decomposition of SiH$_{3}$CH$_{3}$* to CH$_{3}$* + SiH$_{3}$* on PF$_{3}$-covered Ni/Si-terminated NiSi(111) at 2.6 PF$_{3}$/nm², simulation cell of 1.16 nm² in the surface plane by harmonic transition-state theory on optB88-vdW//rev-vdW-DF2 (remark: the same calculation in rev-vdW-DF2 missed its lab check on clean surfaces' barriers) => log10(k$_{1}$/s⁻¹), forward step, T = 200 °C -4.9, log10(k$_{1}$/s⁻¹), forward step, T = 300 °C -2.0, log10(k$_{1}$/s⁻¹), forward step, T = 400 °C 0.0, base-10 logarithm of the per-site reverse rate constant in s⁻¹ at 300 °C and unit coverages -12.0, log10 of the reactive uptake coefficient at 300 °C, excluding site blocking by the layer -13.8
reaction Al(C2H5)(Cp)* → Al(C2H5)* + (Cp)* on Al/Co-terminated CoAl(110) by harmonic transition-state theory on r²SCAN+rVV10//rev-vdW-DF2 (remark: the same calculation in rev-vdW-DF2 missed its lab check on barriers; an adsorbate's ring lies on the surface, and has nearly left its metal; the slab's lower magnetic state isn't used) => log10(k$_{1}$/s⁻¹), forward step, T = 200 °C 7.0, log10(k$_{1}$/s⁻¹), forward step, T = 300 °C 8.2, log10(k$_{1}$/s⁻¹), forward step, T = 400 °C 9.0
decomposition of adsorbed Ir(Me-amd)(CO)$_{2}$ into Ir(CH$_{3}$NC(CH$_{3}$)NCH$_{2}$)(CO)$_{2}$* plus H* on iridium ((111) facet) preloaded with 6.2 CN per square nanometre, 1.61 nm² cell, Me-amd: N,N'-dimethylacetamidinate by harmonic transition-state theory on r²SCAN+rVV10//rev-vdW-DF2 (remark: the same calculation in rev-vdW-DF2 missed its lab check on clean surfaces' barriers; the layer rearranges into a higher form than its reference, and a lower one may exist; the search may have missed a lower arrangement of the layer) => log10(k$_{1}$/s⁻¹), forward step, T = 200 °C 3.8, log10(k$_{1}$/s⁻¹), forward step, T = 300 °C 5.1, log10(k$_{1}$/s⁻¹), forward step, T = 400 °C 6.0, log10 of the reactive uptake coefficient at 300 °C, excluding site blocking by the layer 0.0
the reaction Ti(N(CH3)2)4* → Ti(N(CH3)2)3* + N(CH3)2* on Si-terminated C54-TiSi2(111) precovered with 3.9 N(CH3)2 per nm², 1.82 nm² cell by harmonic transition-state theory on rev-vdW-DF2 (remark: this method missed its lab check on clean surfaces' barriers; the search may have missed a lower arrangement of the layer; may be too fast, as any rise to the separated fragments isn't counted) => log10(k$_{1}$/s⁻¹), forward step, T = 200 °C -14.7, log10(k$_{1}$/s⁻¹), forward step, T = 300 °C -10.3, log10(k$_{1}$/s⁻¹), forward step, T = 400 °C -7.2, log10 of the reactive uptake coefficient at 300 °C, excluding site blocking by the layer -23.9
reaction Mo(CH2CHCH2)Cp(CO)2* + O* → MoCp(CO)2* + CH2CH(CH2)O* on Mo(321) precovered with 10.8 O per nm², simulation cell of 1.67 nm² in the surface plane by harmonic transition-state theory on r²SCAN+rVV10//rev-vdW-DF2 (remark: the same calculation in rev-vdW-DF2 missed its lab check on clean surfaces' barriers; an adsorbed state may be short-lived; it may split as it lands; the barrier may be far too high, as the path may not begin at the reactant's lowest pose; the surface itself rearranges; the program warned about an electronic state; the layer rearranges into a higher form than its reference, and a lower one may exist; the path's real top is probably higher; only an estimate, as no saddle converged; may be too fast, as any rise to the separated fragments isn't counted; further bonds break past the saddle) => log10 k$_{fwd}$ (s⁻¹ per site, unit coverages) at 200 °C -36.2, log10 k$_{fwd}$ (s⁻¹ per site, unit coverages) at 300 °C -27.8, log10 k$_{fwd}$ (s⁻¹ per site, unit coverages) at 400 °C -21.9
reaction Ru(dmbd)(CO)3* → Ru(dmbd)(CO)2* + CO* on Ru(10-15) precovered with 5.9 NH per nm², 1.69 nm² cell, dmbd: 2,3-dimethylbutadiene by harmonic transition-state theory on r²SCAN+rVV10//rev-vdW-DF2 (remark: the same calculation in rev-vdW-DF2 missed its lab check on clean surfaces' barriers; the layer rearranges into a higher form than its reference, and a lower one may exist; an adsorbed state may be short-lived; the barrier may be far too high, as the path may not begin at the reactant's lowest pose; the search may have missed a lower arrangement of the layer; the barrier may be far too high, as the top wasn't joined to the reactant; no saddle, as the path falls straight to the products; may be too fast, as any rise to the separated fragments isn't counted) => log10(k$_{1}$/s⁻¹), forward step, T = 200 °C 7.4, log10(k$_{1}$/s⁻¹), forward step, T = 300 °C 8.5, log10(k$_{1}$/s⁻¹), forward step, T = 400 °C 9.3
Ta(CH$_{3}$O)$_{4}$* dissociation into Ta(CH$_{3}$O)$_{3}$* + CH$_{3}$O* on the nitrogen-terminated (10$\bar{1}$1) surface of ε-TaN by harmonic transition-state theory on RPBE//rev-vdW-DF2 => log10(k$_{1}$/s⁻¹), forward step, T = 200 °C 9.4, log10(k$_{1}$/s⁻¹), forward step, T = 300 °C 10.3, log10(k$_{1}$/s⁻¹), forward step, T = 400 °C 10.9, base-10 logarithm of the per-site reverse rate constant in s⁻¹ at 300 °C and unit coverages 6.3
the reaction SiH2I2* → SiH2I* + I* on Si-terminated CoSi2(111) precovered with 2.7 Me-amd per nm², 1.49 nm² cell, Me-amd: N,N'-dimethylacetamidinate by harmonic transition-state theory on optB88-vdW//rev-vdW-DF2 (remark: the same calculation in rev-vdW-DF2 missed its lab check on clean surfaces' barriers; the layer has a lower arrangement that the search missed; the barrier may be too low, as DFT didn't follow the whole path) => log10(k$_{1}$/s⁻¹), forward step, T = 200 °C 9.5, log10(k$_{1}$/s⁻¹), forward step, T = 300 °C 10.0, log10(k$_{1}$/s⁻¹), forward step, T = 400 °C 10.3, log10 of the reactive uptake coefficient at 300 °C, excluding site blocking by the layer 0.0